DFT results

Formula & Symmetry & Method & Difference between the lowest direct and fundamental band gaps (E_dir − Eg) in DD-r2SCANH [eV] \\
\hline
scheelite-type NaTcO4 & - & DD-r²SCANH with spin-orbit coupling & 0.00 \\
Cd3ZnSe4 & #215 & DD-r²SCANH with spin-orbit coupling & 0.00 \\
Zn2SiO4-II & - & DD-r²SCANH with spin-orbit coupling & 0.07 \\
CdIn2Se2S2 & #111 & DD-r²SCANH with spin-orbit coupling & 0.00 \\
stannite Cu2CdSiTe4 & #121 & DD-r²SCANH with spin-orbit coupling & 0.00 \\
Ag2BeSnS4 & I-4 & DD-r²SCANH with spin-orbit coupling & 0.00 \\
AuInSe2 & I-42m & DD-r²SCANH with spin-orbit coupling & 0.34 \\
Ag2In2GeS6 & Cc & DD-r²SCANH with spin-orbit coupling & 0.00 \\
Ba4Nb2O9 & #176 & DD-r²SCANH with spin-orbit coupling & 0.00 \\
Li2MgTiO4 & #119 & DD-r²SCANH & 0.04 \\
orthorhombic TeF6 & - & DD-r²SCANH with spin-orbit coupling & 0.00 \\
Bi4O5Cl2 & #14 & DD-r²SCANH with spin-orbit coupling & 0.32 \\